First-principles data

compound; space group; case; theory; remark; ΔE_f [eV]
AlYLa14; No. 123; neutral La vacancy (site 1 of 5), 32-atom supercell, referenced to the pure elements; DFT-HSE06; doubtful: it includes the strain energy of another functional's geometry; 1.30
Sr5Ag2In; Fmmm; neutral Sr vacancy (4-fold site), 32-atom cell, from the pure elements; PET-MAD-S 1.6 (machine-learned potential); -; 0.90
Al4InCuO8; No. 216; neutral Al-on-In antisite defect, 56-atom supercell, referenced to the pure elements; MACE-MPA-0 (machine-learned potential); -; -3.64
AlInSb2; No. 115; neutral In vacancy, 32-atom supercell, referenced to the pure elements; DFT-HSE06; doubtful: it includes the strain energy of another functional's geometry; 3.25
TiZr2N2; No. 12; neutral Ti-on-Zr antisite defect (4-fold site), 30-atom supercell, referenced to the pure elements; DFT-PBEsol; -; 0.20
PtSn3S4Se4; No. 6; neutral interstitial O, 24-atom supercell, referenced to the pure elements; SevenNet-l3i5+D3(BJ) (machine-learned potential); -; -1.07
ZnRa2TeO6; No. 225; neutral interstitial Li, 30-atom supercell, referenced to the pure elements; PET-MAD-S 1.6 (machine-learned potential); -; 1.30
SrLi2AsH; No. 63; neutral interstitial Li, 40-atom supercell, referenced to the pure elements; SCAN; doubtful: it includes the strain energy of another functional's geometry; 1.95
CoCaTeO6; No. 149; neutral O vacancy, 27-atom supercell, referenced to the pure elements; DFT-r2SCAN; -; 1.81
Fe4CaSr3O12; No. 123; neutral Sr vacancy (site 2 of 3), 40-atom supercell, referenced to the pure elements; DFT-r2SCAN; -; 8.68
Y4PdGa12; Im-3m; neutral Ga-on-Y antisite, 34-atom cell, from the pure elements; DFT-r2SCAN; doubtful; 3.82
Ni2CuAl3; P21/m; neutral Cu vacancy, 24-atom cell, from the pure elements; DFT-HSE06; doubtful: it includes the strain energy of another functional's geometry; 0.33